Within HSE06, O vacancy with added F near the amorphous Al2O3/amorphous SiO2 interface (at a depth of 0.5 Å in amorphous Al2O3 from interface 2) (remark: one site in one model; includes a wider rearrangement of the stack; a lower structure may be missing; not checked against measurements) is found to have a binding energy (positive if bound) relative to a free F atom (Fermi level at the VBM of amorphous Al2O3) of 3.33 eV and a binding energy (positive if bound) relative to a free F atom (Fermi level at mid-gap of amorphous Al2O3) of 6.05 eV.
Cr substituting for Ti in anatase (TiO2) (charge 0, spin 1, about C2v symmetry, nucleus: Ti with 6 O at 1.86 to 2.04 Å, 3.02 Å from the atom with the most spin, mean of 2 alike) was studied in PBEsol on HSE06 geometries (remark: not checked against measurements), where its quadrupole coupling eQVzz/h of ⁴⁷Ti equals 10.3 MHz.
Within PBE0-D3(BJ)/SMD//B3LYP-D4, the attack of aqueous OH⁻ on the SiGe cluster model SiF3-Si(SiH3)2GeH3 with cleavage of the Si–Si bond (3 additional explicit water molecules, 1 M etchant, associative mechanism) (remark: this method missed its lab check) is found to have a Gibbs energy barrier at 25 °C (largest rise from the reactants or any minimum reached first) of 55.1 kJ/mol and a log10 of the Eyring rate per bond in s⁻¹ (25 °C, 1 mol/L of etchant) of 3.1.
Within harmonic transition-state theory on r2SCAN+rVV10//rev-vdW-DF2, the reaction Ru(Cp)* + H* → Ru* + CpH* on Al-terminated RuAl(100) (remark: the same calculation in rev-vdW-DF2 missed its lab check on barriers; the saddle is only one stage's, and another may be higher; DFT didn't follow the whole path; the saddle is mainly another motion than the bond's breaking) is found to have a log10 of the forward rate constant in s⁻¹ (200 °C, per site at unit coverages) of -14.9, a log10 of the forward rate constant in s⁻¹ (300 °C, per site at unit coverages) of -10.4, a log10 of the forward rate constant in s⁻¹ (400 °C, per site at unit coverages) of -7.2 and a log10 of the backward rate constant in s⁻¹ (300 °C, per site at unit coverages) of 5.9.